r²SCAN gives Sr3ZrSi2O9 [P2_1/c, #14] a C44 of 58.2 GPa, a C55 of 61.3 GPa, a C66 of 47.4 GPa, a C15 of 15.5 GPa, a C25 of 4.5 GPa and a C35 of 2.8 GPa.